DFT results

Formula  Space group  Functional  Result
RbLaC₂O₆  C2/c  r2SCAN shifted to the HSE06 gap  direct optical absorption onset E_onset at 1 μm⁻¹ 6.43 eV; calculated onset energy in excess of the band gap E_g 0.29 eV; direct optical absorption onset E_onset at 10 μm⁻¹ 6.89 eV; optical absorption coefficient for vertical transitions at a wavelength of 589 nm 0.00 per μm; ideal solar cell efficiency η (thickness L = 0.5 μm, direct absorption) 0.0 %
AuPt₄La₅  Immm  r2SCAN  DOS at E_F with SOC 0.50 per eV per atom